tetragonal (P42/nmc) ZrO2 with Ce on 12.5% of the cation sites, with the dopants filling adjacent cation planes in turn, normal to the polar phase's c axis, stress-free, Zr28Ce4O64 cell
functional: DFT-PBEsol
remark: the same calculation in r2SCAN+rVV10 missed its lab check
tr(ε^S)/3 (static, relative): 48.5
lowest principal static κ at fixed strain: 22.7
intermediate principal component of the static permittivity tensor (clamped): 56.5
maximum principal static dielectric constant, strain-clamped: 66.4

bare Ru(0001) versus amorphous HfO2 with 6.7 OH per nm², initial uptake of bis(ethylcyclopentadienyl)ruthenium after the inhibitor 3-hexyne (100 Pa; a layer with a one-molecule gap in each cell wherever it stays), precursor at 10 Pa
functional: transition-state theory on optB88-vdW//r2SCAN+rVV10 (no better than guessing on published processes)
remark: r2SCAN+rVV10 missed its lab check on sticking probabilities; first steps on ideal surfaces, not a film's selectivity; one patch of a glass that a learned potential made; this approach missed its lab check on selectivity; uptake on Ru(0001) is rough
log10 uptake rate on Ru(0001) minus log10 uptake rate on HfO$_{2}$ at 350 °C: 4.1

BaF2(111), reaction Ba* + 2 F* + 2 Hacac(g) → Ba vacancy + Ba(acac)2(g) + 2 HF(g) at a top Ba atom (originally bonded to 7 F), 1.48 nm² cell
functional: rev-vdW-DF2//r2SCAN+rVV10
remark: r2SCAN+rVV10 missed its lab check on which materials etch
total reaction energy per atom removed: 5.18 eV

tausonite (STO), copper interstitial (Cu$_\text{i}$)
functional: r2SCAN with HSE06 band edges
remark: a lower state may be missing
ZPL position for electron capture by a center of charge +3: 2.09 eV
lattice relaxation energy for electron capture by the +3 charge state: 0.97 eV
average phonon energy ⟨ħω⟩ for electron trapping at a defect of charge +3: 78 meV
lower limit on the Huang–Rhys factor for electron capture by a center of charge +3: 12.5
configuration-coordinate crossing-point barrier for electron capture by the +3 charge state: 0.32 eV
emission bandwidth at 300 K for electron capture by a center of charge +3: 0.68 eV

amorphous InGaZnO4, In atom (neighbours O at 2.08, 2.09, 2.13, 2.20 and 2.27 Å; nearest metal Zn at 3.11 Å; 2.35 Å from the defect) at an O vacancy (charge +2; the missing O was bonded to 3 In and 1 Zn; nearest metals In at 2.2 Å, In at 2.4 Å, Zn at 2.5 Å, In at 2.5 Å and Zn at 3.1 Å)
functional: r2SCAN ΔSCF
remark: not checked against measurements; a learned potential made the glass; without the cell's charged background, about 0.2 eV higher per unit of positive charge
indium 3d core-level binding energy minus its mean value in the film without defects: 0.61 eV

monoclinic HfO2 in P21/c, N on O's site next to a vacancy of O, charge 0, spin 1/2, on the O site with 4 Hf at a mean 2.20 Å and the O site with 3 Hf at a mean 2.08 Å, about C1 symmetry, nucleus: Hf with 6 O at 2.03 to 2.23 Å, with the most spin
functional: DFT-HSE06
local spin population from Voronoi analysis: 0.288 electrons
s contribution to the site's PAW-sphere spin magnetisation: 0.005 electrons
PAW-sphere p spin population of the atom: 0.009 electrons
d-projected spin magnetization within the atom's PAW sphere: 0.114 electrons

Zr$_{2}$Al$_{2}$O$_{7}$ (amorphous), reaction Al-O + H2O → Al-OH + H-O of one molecule with one Al-O bond, for one 2.08 Å bond taken as typical, with O (coordinated to 2 Al and 2 Zr, at 91°, 94° and 109° to the bond) displaced from the attacked Al (5-fold coordinated by O)
functional: transition-state theory on r2SCAN+rVV10
remark: not checked against measurements; a learned potential made the glass; other bonds change too; the search is unsure in glasses with a metal; no tunnelling or back reaction
log10(k/s⁻¹) at 400 °C, with the molecule already next to the bond: 8.5
log10 per-bond rate (s⁻¹, equilibrated with 1 bar of gas, 400 °C): -7.3
log10(k/s⁻¹) at 900 °C, with the molecule already next to the bond: 10.7
log10 per-bond rate (s⁻¹, equilibrated with 1 bar of gas, 900 °C): -2.3

bare Ir(111), Ru atom (in O3Ru; bonded to 3 O, and to Ir of the surface) of reacted RuO4 (split into O3Ru (on Ir) and O (on Ir)), coverage 0.98 per nm²
functional: PBEsol ΔSCF on r2SCAN+rVV10 geometries
remark: its lab check passed, but had no case like this; its calibration, in a metal, may not carry over; other products may be lower; less sure for a transition metal in a compound
binding energy E$_{b}$ of the ruthenium 3d5/2 level with respect to the Fermi energy after calibration to one experimental line: 281.69 eV